Within LDA (VWN), KRbH₂I₄ in I422 (remark: doubtful: it includes the strain energy of another functional's geometry) is found to have a mixing energy relative to RbHI₂ and KHI₂ in the I4/mcm structure of 2.511 meV per atom.